Computed values

crystal; symmetry; case; method; remark; result
wurtzite Al0.67Sc0.33N containing 16.7 at.% gallium relative to total cations; -; stress-free, one quasi-random Al24Sc16Ga8N48 cell; DFT (PBEsol); the same calculation in HSE06 missed its lab check; theoretical band gap (counting any defect levels) 3.24 eV
B31 nickel monosilicide; -; substitutional Ir impurity at the Ni site (IrNi); DFT (PBEsol); not checked against measurements; "change in formation energy at a hydrostatic volume change of -1.5% 108 meV; change in formation energy at a hydrostatic volume change of +1.5% -100 meV; change in formation energy at -2% biaxial strain in the (001) plane 89 meV; change in formation energy at +2% biaxial strain in the (001) plane -76 meV; change in formation energy at -1% strain under uniaxial stress along [100] 30 meV; change in formation energy at +1% strain under uniaxial stress along [100] -26 meV"
amorphous Si3N4 surface with 4.3 NH2 nm⁻² and 4.3 NH nm⁻²; -; "(ethylcyclopentadienyl)(pyrrolyl)ruthenium adsorbed on a full inhibitor layer of acetic acid (bound by AcOH + NH2* → C2H3O2* + NH3; 4.3 per nm²), less one molecule per cell,, 1.16 nm² cell"; r²SCAN+rVV10; "one patch of a glass that a learned potential made; the slab has a lower form"; "shortest distance from the molecule's N to the surface's H 2.35 Å; height of the precursor's Ru above the undisturbed layer's top heavy atom 1.1 Å; net Bader charge of the adsorbed molecule 0.03 e"
the aqueous cleavage of the Si-O bond of Si(OSiH3)3-OH (a cluster model of SiO2) by NH2O⁻; -; 3 further explicit waters, etchant at 1 mol/L, associative path; LC-ωPBE-D3(BJ)/SMD//B3LYP-D4; this method missed its lab check; "Gibbs energy of the reactant complex relative to the separated reactants (25 °C) -21.3 kJ/mol; Gibbs energy of the first transition state relative to the separated reactants (Si-O forms, 25 °C) 31.7 kJ/mol; Gibbs energy of the first intermediate relative to the separated reactants (adduct, 25 °C) -1.8 kJ/mol; Gibbs energy of the second transition state relative to the separated reactants (Si-O forms, 25 °C) 42.8 kJ/mol; Gibbs energy of the second intermediate relative to the separated reactants (adduct, 25 °C) 19.0 kJ/mol; Gibbs energy of the third transition state relative to the separated reactants (Si-O breaks and H transfer, 25 °C) 31.7 kJ/mol"
Bi2Ge3Te6; R3m, rhombohedral; r2SCAN structure; r²SCAN + Boltzmann transport with a constant mean free path; "this method missed its lab check; without dispersion, so weakly bound layers or chains may lie too far apart; its Fermi surface is small, so slight doping could change this greatly; it has a gap, or nearly one, in some functional, so may be no metal; a component's sign depends on the scattering that is assumed"; "ordinary weak-field Hall coefficient at 295 K (negative if electron-like) (field along a) -644 ×10⁻¹⁰ m³/C; ordinary weak-field Hall coefficient at 295 K (negative if electron-like) (field along c) 16.7 ×10⁻¹⁰ m³/C; ordinary weak-field Hall coefficient at 295 K (negative if electron-like) (averaged over directions) -424 ×10⁻¹⁰ m³/C"
Cu(111)-mediated dissociation SiHN(C(CH3)(NCH(CH3)2))(CH(CH3)2)_ad → SiN(C(CH3)(NCH(CH3)2))(CH(CH3)2)_ad + H_ad; -; -; harmonic transition-state theory on r²SCAN+rVV10//rev-vdW-DF2; the same calculation in rev-vdW-DF2 missed its lab check on barriers; "log10 of the forward rate constant in s⁻¹ (200 °C) 10.5; log10 of the forward rate constant in s⁻¹ (300 °C) 11.0; log10 of the forward rate constant in s⁻¹ (400 °C) 11.4; log10 of the backward rate constant in s⁻¹ (300 °C, per site at unit coverages) 8.8"
gas-phase dissociative ionization e⁻ + InH(OEt) → InH⁺ + OEt + 2 e⁻; -; -; ωB97M-V//ωB97X-D3(BJ); "not checked against measurements; a structure keeps a stray imaginary mode"; thermochemical threshold energy at 0 K 9.78 eV
surface reaction CpH_ads → Cp_ads + H_ads on Mo3Si(110) with Si termination; -; -; harmonic transition-state theory on rev-vdW-DF2; this method missed its lab check on barriers; "log10 of the forward rate constant in s⁻¹ (200 °C) 6.5; log10 of the forward rate constant in s⁻¹ (300 °C) 7.8; log10 of the forward rate constant in s⁻¹ (400 °C) 8.8; log10 of the backward rate constant in s⁻¹ (300 °C, per site at unit coverages) 9.5; log10 of the reaction probability per collision from the gas (300 °C) -0.1"
Al adatom on Al/Au-terminated fluorite AuAl2(110); -; ideal cut; r²SCAN + transition-state theory with r²SCAN vibrations; "this method missed its lab check on pure metals' adatoms; this ideal face wouldn't be stable in equilibrium"; log10 of the defect's own diffusion coefficient in cm²/s at 300 °C (along [-110]) -7.0
polar orthorhombic (Pca21) ZrO2 with Y on 6.25% of the cation sites and compensating vacancies on 1.56% of the O sites, with the dopants filling adjacent cation planes in turn, normal to the polar phase's b axis; -; stress-free, Zr30Y2O63 cell; r²SCAN+rVV10; -; "effective coordination number of Y 6.4; mean bond length of Y 2.263 Å; effective coordination number of Zr 6.6; mean bond length of Zr 2.143 Å; effective coordination number of O 3.4; mean bond length of O 2.147 Å"
gaseous MoF2; -; -; ωB97M-V//PBE0-D3(BJ); -; energy of the broken-symmetry triplet relative to the quintet 63.2 kJ/mol
gaseous AlCl2(OCH2CF3); -; name: dichloro(2,2,2-trifluoroethoxo)aluminium; ωB97M-V//ωB97X-D3(BJ); -; "O 2p share of the orbital emptied by vertical ionization 51 %; Cl 3p share of the orbital emptied by vertical ionization 36 %; H 1s share of the orbital emptied by vertical ionization 7 %; root-mean-square radius of the orbital emptied by vertical ionization 2.1 Å"
VF3⁺ formation from gas-phase VF4 (e⁻ + VF4 → VF3⁺ + F + 2e⁻); -; -; ωB97M-V//ωB97X-D3(BJ); "not checked against measurements; a structure keeps a stray imaginary mode"; thermochemical threshold energy at 0 K 14.73 eV
indium gallium zinc oxide (InGaZnO4); P2/m, monoclinic; substitutional Ag impurity at the Ga site (AgGa), with its cations ordered, net spin 0 μB at charge 0 and 1 μB at charge -1; DD-r²SCAN; -; "mass-weighted displacement ΔQ between the charge states (0/-1) 1.85 amu^½ Å; largest displacement of an atom between the charge states (0/-1) 0.15 Å"
reaction Mo(cyclo[CCHCHCHCH])(Cp)* → Mo(Cp)* + cyclo[CCHCHCHCH]* on Mo(110); -; -; rev-vdW-DF2; this method missed its lab check; activation barrier from the adsorbed reactant 0.95 eV
a-HfO2 surface, F surface density 6.7 nm⁻²; -; ligand transfer F* + SOCl2 → Cl* + SOFCl, which hands Cl to a top Hf atom (originally bonded to 5 F and 1 O), 1.19 nm² cell; transition-state theory on rev-vdW-DF2//r²SCAN+rVV10; "r2SCAN+rVV10 missed its lab check on barriers; a higher saddle may lie on the way; a lower path may exist; one patch of a glass that a learned potential made; the barrier may be largely the molecule's release from another site; the surface is metastable, as it has a lower form"; "log10 of the rate of crossing the barrier in s⁻¹ (from the gas at 1 Torr, per free site, 150 °C) -4.6; log10 of the rate of crossing the barrier in s⁻¹ (from the gas at 1 Torr, per free site, 250 °C) -3.5; log10 of the rate of crossing the barrier in s⁻¹ (from the gas at 1 Torr, per free site, 350 °C) -2.8; log10 of the rate constant of crossing the barrier in s⁻¹ (from the adsorbed state, 150 °C) -0.3; log10 of the rate constant of crossing the barrier in s⁻¹ (from the adsorbed state, 250 °C) 2.2; log10 of the rate constant of crossing the barrier in s⁻¹ (from the adsorbed state, 350 °C) 3.9"